Crystal & Space group & Method & Formation energy per atom [eV/atom] \\
\hline
Eu2O2S & P-3m1 & r2SCAN meta-GGA & -2.8 \\
LuCu2ScO4 & P-3m1 & r2SCAN meta-GGA & -2.6 \\
BaSi2O2N2 & Cmc21 & r2SCAN meta-GGA & -2.3 \\
TiSeCl & P21/m & r2SCAN+rVV10 & -1.6 \\
CsPt5GaTe2 & P4/mmm & r2SCAN+rVV10 & -0.5 \\
HoHfN2 & P4/mmm & r2SCAN meta-GGA & -1.9 \\
Cu6ZnSn & P-6m2 & GGA-PBEsol & 0.0 \\
NaYPo2 & I41/amd & r2SCAN+rVV10 & -1.2 \\
Mg6In2Sn & P-62m & r2SCAN meta-GGA & -0.1 \\
TlBaBiF6 & Cmcm & r2SCAN meta-GGA & -3.0 \\
Nd4CdS5F4 & P4/nmm & GGA-PBEsol & -2.7 \\
CdBrCl & I4/m & r2SCAN+rVV10 & -1.2 \\